Calculated properties

| crystal | method | remark | result |
|---|---|---|---|
| amorphous SiO2/HfO2 gate stack with 75% Ti–25% B oxide dipole layer | r²SCAN | a learned potential made the glass | change in threshold voltage -0.142 V; increase in total thickness (Δd) 2.40 angstrom; per-cation energy referenced to the corresponding crystalline oxide 0.151 eV |
| alpha-SrSi2 | r²SCAN | - | elastic shear modulus 35 GPa; Young's modulus E 89 GPa |